According to HSE06 hybrid DFT, triclinic Li₄Sn₃V₅O₁₆ (P1) has a theoretical band gap of 1.65 eV. At the HSE06 hybrid DFT level, cubic double perovskite strontium aluminum tantalate shows a theoretical band gap of 5.28 eV.